According to optB88-vdW, CsLi2SbBr6 (R-3) has a C33 of 26.04 GPa, a C44 of 5.44 GPa, a Poisson's ratio from the Hill-averaged bulk and shear moduli of 0.307, a polycrystalline longitudinal elastic wave velocity vl of 2.720 km/s, an isotropic aggregate VS of 1.434 km/s and a Debye temperature (elastic) of 146.6 K. At the hybrid DFT (HSE06) level, InAlAsSb (R3m) shows a calculated minimum direct band gap of 0.341 eV.